DFT results

With MACE-MPA-0 (machine-learned potential), we obtain for Cu4NiCd (P4/mmm) (remark: doubtful: it relaxed to a cell whose proportions differ from the given one's by over 8%) an elastic constant C44 of 71.79 GPa and a Poisson's ratio (Hill average) of 0.385. With PET-MAD-S 1.6 (machine-learned potential), we obtain for AlIn$_2$YSb$_4$ (I4/mmm, tetragonal) an elastic constant C44 of 9.42 GPa, a Poisson's ratio (Hill average) of 0.346, a longitudinal speed of sound in a polycrystal of 3.769 km/s, a transverse speed of sound in a polycrystal of 1.829 km/s and an elastic Debye temperature of 201.7 K. With Stillinger-Weber (force field), we obtain for Hg$_7$S$_2$Se$_2$Te$_3$ (R3m, rhombohedral) an elastic constant C44 of 15.68 GPa, a Poisson's ratio (Hill average) of 0.351, a longitudinal speed of sound in a polycrystal of 2.963 km/s, a transverse speed of sound in a polycrystal of 1.420 km/s and an elastic Debye temperature of 154.0 K. With DFT (PBEsol), we obtain for Pt$_6$V$_2$B (Fm$\bar{3}$m, cubic) an elastic constant C44 of 38.99 GPa, a largest spin moment on one atom of 2.099 μB, a Poisson's ratio (Hill average) of 0.402, a longitudinal speed of sound in a polycrystal of 4.360 km/s, a transverse speed of sound in a polycrystal of 1.769 km/s and an elastic Debye temperature of 246.3 K. Calculations on GaScGd (I4/mmm, tetragonal) with PET-OMat-S (machine-learned potential) yield an elastic constant C44 of 26.51 GPa, a Poisson's ratio (Hill average) of 0.274, a longitudinal speed of sound in a polycrystal of 3.860 km/s, a transverse speed of sound in a polycrystal of 2.155 km/s and an elastic Debye temperature of 245.5 K. With PET-OMat-S (machine-learned potential), we obtain for Mn5Pd (P-3m1) an elastic constant C44 of 70.46 GPa, a Poisson's ratio (Hill average) of 0.234, a longitudinal speed of sound in a polycrystal of 5.119 km/s, a transverse speed of sound in a polycrystal of 3.015 km/s and an elastic Debye temperature of 435.2 K. Calculations on Ba2SH2 (I4/mmm) with PET-MAD-S 1.6 (machine-learned potential) yield an elastic constant C44 of 14.26 GPa, a Poisson's ratio (Hill average) of 0.280, a longitudinal speed of sound in a polycrystal of 3.889 km/s, a transverse speed of sound in a polycrystal of 2.151 km/s and an elastic Debye temperature of 251.7 K. With MACE-MPA-0 (machine-learned potential), we obtain for NbBi$_2$KO$_6$ (R3, rhombohedral) an elastic constant C44 of 22.48 GPa, a Poisson's ratio (Hill average) of 0.361, a longitudinal speed of sound in a polycrystal of 3.889 km/s, a transverse speed of sound in a polycrystal of 1.816 km/s and an elastic Debye temperature of 238.1 K. With SevenNet-l3i5 (machine-learned potential), we obtain for Sn$_2$RuRhBa (P4/nmm, tetragonal) an elastic constant C44 of 5.03 GPa, a Poisson's ratio (Hill average) of 0.453, a longitudinal speed of sound in a polycrystal of 3.396 km/s, a transverse speed of sound in a polycrystal of 1.001 km/s and an elastic Debye temperature of 118.2 K. With PET-OMat-S (machine-learned potential), we obtain for Mn$_2$Lu$_2$O$_3$Se$_2$ (I4/mmm, tetragonal) (remark: not the ground state) an elastic constant C44 of 0.46 GPa, a Poisson's ratio (Hill average) of 0.410, a longitudinal speed of sound in a polycrystal of 3.770 km/s, a transverse speed of sound in a polycrystal of 1.472 km/s and an elastic Debye temperature of 194.1 K. Calculations on LiHfRhPb (F-43m) with rVV10 yield an elastic constant C44 of 65.97 GPa, a Poisson's ratio (Hill average) of 0.316, a longitudinal speed of sound in a polycrystal of 3.909 km/s, a transverse speed of sound in a polycrystal of 2.028 km/s and an elastic Debye temperature of 258.6 K. Calculations on Au$_4$Ge (I4/m, tetragonal) with PET-OMAD-S (machine-learned potential) yield an elastic constant C44 of 18.77 GPa, a Poisson's ratio (Hill average) of 0.453, a longitudinal speed of sound in a polycrystal of 3.028 km/s, a transverse speed of sound in a polycrystal of 0.891 km/s and an elastic Debye temperature of 117.3 K. With PET-OMat-S (machine-learned potential), we obtain for Mo$_6$RuNb (P4/mmm, tetragonal) an elastic constant C44 of 90.66 GPa, a Poisson's ratio (Hill average) of 0.319, a longitudinal speed of sound in a polycrystal of 6.053 km/s, a transverse speed of sound in a polycrystal of 3.118 km/s and an elastic Debye temperature of 413.8 K. Calculations on AlLiAgSc (F$\bar{4}$3m, cubic) with BEEF-vdW yield an elastic constant C44 of 71.48 GPa, a Poisson's ratio (Hill average) of 0.245, a longitudinal speed of sound in a polycrystal of 5.408 km/s, a transverse speed of sound in a polycrystal of 3.145 km/s and an elastic Debye temperature of 401.9 K. With r2SCAN meta-GGA, we obtain for IrTlS$_2$ (P6$_3$/mmc, hexagonal) an elastic constant C44 of 19.47 GPa, a Poisson's ratio (Hill average) of 0.328, a longitudinal speed of sound in a polycrystal of 3.546 km/s, a transverse speed of sound in a polycrystal of 1.796 km/s and an elastic Debye temperature of 219.1 K. With PET-OMAD-S (machine-learned potential), we obtain for Al$_3$Zn$_4$Rh$_4$Ir$_4$Ge (P$\bar{4}$2m, tetragonal) an elastic constant C44 of 112.5 GPa, a Poisson's ratio (Hill average) of 0.298, a longitudinal speed of sound in a polycrystal of 5.203 km/s, a transverse speed of sound in a polycrystal of 2.790 km/s and an elastic Debye temperature of 392.0 K. Calculations on AlGa$_2$N$_2$As (P3m1, trigonal) with PET-MAD-S 1.6 (machine-learned potential) yield an elastic constant C44 of 61.67 GPa, a Poisson's ratio (Hill average) of 0.305, a Vickers hardness (empirical estimate) of 8.782 GPa, a longitudinal speed of sound in a polycrystal of 6.294 km/s, a transverse speed of sound in a polycrystal of 3.330 km/s and an elastic Debye temperature of 457.5 K. Calculations on Cd$_7$S$_3$Te$_4$ (R3m, rhombohedral) with SevenNet-0 (machine-learned potential) yield an elastic constant C44 of 9.45 GPa, a Poisson's ratio (Hill average) of 0.369, a longitudinal speed of sound in a polycrystal of 3.194 km/s, a transverse speed of sound in a polycrystal of 1.455 km/s and an elastic Debye temperature of 154.1 K. With MACE-MPA-0 (machine-learned potential), we obtain for Al$_5$Ru$_2$Ta (I4/mmm, tetragonal) an elastic constant C44 of 97.94 GPa, a Poisson's ratio (Hill average) of 0.269, a longitudinal speed of sound in a polycrystal of 6.095 km/s, a transverse speed of sound in a polycrystal of 3.429 km/s and an elastic Debye temperature of 460.2 K. Calculations on Mn$_2$SeTe (P3m1, trigonal) (keeping the Cd$_2$SeTe lattice) with DFT (PBEsol) yield an elastic constant C44 of 12.73 GPa, a largest spin moment on one atom of 4.549 μB, a Poisson's ratio (Hill average) of 0.287, a longitudinal speed of sound in a polycrystal of 3.322 km/s, a transverse speed of sound in a polycrystal of 1.816 km/s and an elastic Debye temperature of 191.7 K. With MACE-MPA-0 (machine-learned potential), we obtain for zinc metasilicate (ZnSiO$_3$) (R3c, rhombohedral) an elastic constant C44 of 110.1 GPa, a Poisson's ratio (Hill average) of 0.264, a longitudinal speed of sound in a polycrystal of 8.535 km/s, a transverse speed of sound in a polycrystal of 4.835 km/s and an elastic Debye temperature of 777.4 K. With DFT (PBEsol), we obtain for NiYKCl$_6$ (P312, trigonal) an elastic constant C44 of 7.49 GPa, a largest spin moment on one atom of 1.440 μB, a Poisson's ratio (Hill average) of 0.316, a longitudinal speed of sound in a polycrystal of 3.319 km/s, a transverse speed of sound in a polycrystal of 1.721 km/s and an elastic Debye temperature of 189.4 K. Calculations on LiBa2CuO4 (P4/mmm) (on the lattice of LiSr2CuO4) with N12 yield an elastic constant C44 of 84.64 GPa, a Poisson's ratio (Hill average) of 0.316, a longitudinal speed of sound in a polycrystal of 6.225 km/s, a transverse speed of sound in a polycrystal of 3.228 km/s and an elastic Debye temperature of 458.4 K. Calculations on TaHfYO$_6$ (P$\bar{3}$1c, trigonal) with SevenNet-l3i5 (machine-learned potential) yield an elastic constant C44 of 74.13 GPa, a Poisson's ratio (Hill average) of 0.291, a longitudinal speed of sound in a polycrystal of 5.700 km/s, a transverse speed of sound in a polycrystal of 3.095 km/s and an elastic Debye temperature of 432.3 K.